Simulation summary

Zr4Nb5WAl2 in Amm2 / a calculation of the electrons' pair interaction (RPA screening on LDA's bands, with Morel-Anderson retardation) / Coulomb repulsion μ* for phonons of 25 meV 0.19